Calculated properties

According to DFT (PBEsol), a (0001) slab of MoZn<sub>3</sub> intermetallic (P6<sub>3</sub>/mmc) (4.4 Å thick film) has a vacuum work function of 4.48 eV. According to r2SCAN meta-GGA, a (100) slab of calcium nickel phosphide (CaNi<sub>2</sub>P<sub>4</sub>) (Fddd) (6.4 Å thick film) has a vacuum work function of 4.34 eV. At the DFT (PBEsol) level, a (001) slab of Ti<sub>6</sub>CrGa<sub>5</sub> intermetallic (Immm) (12.0 Å thick film) shows a vacuum work function of 4.36 eV. According to HSE06 hybrid DFT, the (11-20) surface of Zr3NbGa2C2 (P3m1) (6.5 Å film) has a vacuum work function of 2.95 eV.